[DFT (r2SCAN)] Ca2RhSn6 (Amm2, orthorhombic): resistivity times mean free path along worst axis = 46.4 ×10⁻¹⁶ Ω m²
[DFT (r2SCAN)] SrPd4B (P6/mmm): nearest neighbours (Pd–B) = 2.17 Å, nearest neighbours (Pd–Pd) = 2.77 Å, nearest neighbours (Sr–Pd) = 3.13 Å
[r2SCAN+rVV10] CaLaCuTe3 (Cmcm, orthorhombic): band centre from the valence band top (filled shells, Te 5s) = -10.77 eV, electrons per atom (filled shells, Te 5p) = 4.8, band centre from the valence band top (filled shells, Te 5p) = -2.37 eV
[r2SCAN+rVV10] Sr4BiAsN (Cmcm, orthorhombic): mean Bader basin volume (Sr) = 20.5 Å³, mean Bader basin volume (Bi) = 57.1 Å³, mean Bader basin volume (As) = 50.6 Å³, mean Bader basin volume (N) = 19.2 Å³